Ba3MnNb2O9 [P-3m1] was studied in r²SCAN, where its formation enthalpy equals -3.1 eV per atom. Within r2SCAN+rVV10, NaSbS₂ [C2/m] is found to have a formation enthalpy of -0.8 eV per atom. InAl₇Sb₈ [F4̄3m] was studied in r2SCAN+rVV10, where its formation enthalpy equals -0.2 eV per atom. Ti₄Ir₃ [P1̄] was studied in r²SCAN, where its formation enthalpy equals -0.9 eV per atom.